DFT results

| Formula | Case | Method | Remark | Relative energy of the initial state (zero: separated neutral site and H$_{2}$O gas molecule) [eV] | ΔE$_{TS}$ vs. neutral site + H$_{2}$O(g) [eV] | Energy of the final state with respect to the neutral site plus free H$_{2}$O [eV] |
|---|---|---|---|---|---|---|
| O vacancy near the interface of HfO2/SiO2 on Si(001) (model 2) | 2.6 Å into the amorphous SiO2 from interface 1, the upper (001) face of Si against SiO2, total charge 0, reaction: Si-Si + H2O → Si-OH + H-Si | RPBE | one path at one site in one model; may include a change elsewhere in the stack; not checked against measurements | 0.46 | 1.41 | -1.89 |
| an O vacancy near the interface of SiO2 on the polar faces of 4H-SiC | 5.6 Å into the amorphous SiO2 from interface 2, the C face, (000-1), of 4H-SiC against SiO2, total charge 0, reaction: Si-Si + H2O → Si-OH + H-Si | DFT-HSE06 | one path at one site in one model; an end point may not be fully relaxed; not checked against measurements | 0.06 | 1.97 | -1.11 |
| a regular Si-O bond near the interface of SiO2 on Si0.75Ge0.25(001) strained to Si | 0.8 Å into the amorphous SiO2 from interface 1, total charge 0, reaction: Si-O + H2O → Si-OH + H-O | r2SCAN+rVV10 | one path at one site in one model; the bonds that change differ from those named; not checked against measurements | -0.41 | 1.67 | 1.14 |